DFT results

* CaLaON [Pbcm]: DFT (r2SCAN) electron DOS mass mde 0.75 m_e, effective DOS Nc (T = 300 K) 1.6e+19 cm⁻³, spacing of the two lowest CBs 0.23 eV, hole eff. mass 0.92 m_e, hole DOS effective mass 3.8 m_e, effective valence band density of states (300 K) 1.8e+20 cm⁻³
* RbK2Tl3I6 [C2/m]: r²SCAN+rVV10 electron DOS mass mde 0.49 m_e, effective DOS Nc (T = 300 K) 8.6e+18 cm⁻³, spacing of the two lowest CBs 0.30 eV, hole eff. mass 1.9 m_e, hole DOS effective mass 1.9 m_e, effective valence band density of states (300 K) 6.6e+19 cm⁻³
* C₁₂H₁₂Eu₂O₁₆ [P1̄, No. 2]: r²SCAN+rVV10 electron DOS mass mde 14 m_e, effective DOS Nc (T = 300 K) 1.4e+21 cm⁻³, spacing of the two lowest conduction bands in the spin channel of the CBM 0.00 eV, separation between Ec↑ and Ec↓ 2.96 eV, hole eff. mass 17 m_e, in-plane mh* 13 m_e
* Ta₂Sr₄O₉ [P6₃/m, No. 176]: DFT (r2SCAN) electron DOS mass mde 1.1 m_e, effective DOS Nc (T = 300 K) 3e+19 cm⁻³, spacing of the two lowest CBs 0.00 eV, hole eff. mass 6.9 m_e, hole DOS effective mass 12 m_e, effective valence band density of states (300 K) 1.1e+21 cm⁻³
* V₃Rb₄F₁₀ [I4/mmm, No. 139]: r²SCAN+U electron DOS mass mde 0.65 m_e, effective DOS Nc (T = 300 K) 1.3e+19 cm⁻³, spacing of the two lowest conduction bands in the spin channel of the CBM 0.68 eV, splitting between the top valence band and the next same-spin band 0.00 eV
* CrGa₂InSe₆ [C2/c, No. 15]: DFT (r2SCAN) electron DOS mass mde 2.6 m_e, effective DOS Nc (T = 300 K) 1e+20 cm⁻³, spacing of the two lowest conduction bands in the spin channel of the CBM 0.19 eV, hole eff. mass 0.87 m_e, hole DOS effective mass 2.7 m_e, effective valence band density of states (300 K) 1.1e+20 cm⁻³
* KZnAsCl6 [P312]: r²SCAN+rVV10 electron DOS mass mde 2.4 m_e, effective DOS Nc (T = 300 K) 9e+19 cm⁻³, spacing of the two lowest CBs 0.28 eV, hole eff. mass 15 m_e, hole DOS effective mass 22 m_e, effective valence band density of states (300 K) 2.6e+21 cm⁻³
* InSiP3 [Pnma]: DFT (r2SCAN) electron DOS mass mde 0.72 m_e, effective DOS Nc (T = 300 K) 1.5e+19 cm⁻³, spacing of the two lowest CBs 0.00 eV, hole eff. mass 0.59 m_e, hole DOS effective mass 0.77 m_e, effective valence band density of states (300 K) 1.7e+19 cm⁻³